| compound | space group | system | theory | remark | result |
|---|---|---|---|---|---|
| MnTiO4 | Cmmm | temperature: 300 | r²SCAN+U | without scattering by spins | largest eigenvalue of κ_lat (r2SCAN+U, phonon BTE, T = 300 K) 33.86 W m-1 K-1; average lattice thermal conductivity of the isotopically pure crystal at room temperature (BTE, r2SCAN+U) 24.29 W m-1 K-1; r2SCAN+U phonon thermal conductivity in the a direction at room temperature from Boltzmann transport theory 20.53 W m-1 K-1; b-axis κL at room temperature from the phonon BTE with r2SCAN+U 18.04 W m-1 K-1; c-axis lattice thermal conductivity at room temperature from the Boltzmann transport equation with r2SCAN+U 33.86 W m-1 K-1 |
| CuGeAsTe | P21/c | - | r²SCAN+rVV10 | - | net magnetic moment μ 0.00 μB/atom |
| GaSbO4 | Cmmm | temperature: 300 | HSE | - | c-axis lattice thermal conductivity at room temperature from the Boltzmann transport equation with HSE06 44.80 W m-1 K-1 |
| ZrAuGa | F-43m | temperature: 900, bands: hse06, carriers: holes, doping: 19 | strained cells' stresses (r²SCAN) | - | longitudinal elastic modulus (AMSET input) 201 GPa |
| Lu2Sn2O7 | Fd-3m | temperature: 300, grain: 20, mass of: Lu, mass: 138.9 | Boltzmann equation in r²SCAN, with Lu's mass set to 138.9 | - | directionally averaged κL at room temperature from the r2SCAN phonon BTE with one element's mass altered 2.27 W m-1 K-1; r2SCAN Boltzmann-transport lattice thermal conductivity κl along the best-conducting direction at room temperature after mass substitution on one element 2.27 W m-1 K-1; smallest principal component of the lattice thermal conductivity tensor at room temperature from the Boltzmann transport equation with r²SCAN and a modified mass for one element 2.27 W m-1 K-1; ratio of κph along the most conductive direction to that along the least conductive at room temperature with one element assigned a different mass (Boltzmann transport, r²SCAN meta-GGA) 1.00; r2SCAN BTE isotope-pure κph at room temperature, averaged over directions, with one element assigned a different mass 2.28 W m-1 K-1; mean phonon Γ/ω at room temperature (r2SCAN BTE, atomic mass of one species altered) 5.48 % |
| Cu5(AsO4)3 | C2/c | temperature: 300 | Boltzmann equation in r²SCAN+U | without scattering by spins | average lattice thermal conductivity at room temperature from the Boltzmann transport equation with r2SCAN+U 2.03 W m-1 K-1; minimum over directions of the lattice thermal conductivity κl at room temperature from Boltzmann transport using r2SCAN with a Hubbard U correction 0.94 W m-1 K-1; ratio of maximum to minimum directional lattice thermal conductivity at room temperature from the Boltzmann transport equation with r2SCAN+U 3.19 |
| HfTaWGe | Cmcm | - | r²SCAN | - | V/N 17.5 A^3/atom |
| Ta2Fe3Co | P63/mmc | - | r²SCAN, for the best-conducting or the mean polarisation | above a zero of ε1 at 0.99 eV that is too damped to count | first plasmon energy Ep (best-conducting or mean polarisation) 8.75 eV |